First-principles data

Compound & Space group & Functional & Remark & ω$_{max}$(Γ) [cm⁻¹] \\
\hline
Cs$_2$W$_2$O$_7$ & C2/c, no. 15 & DFT-r2SCAN & without LO-TO splitting & 983 \\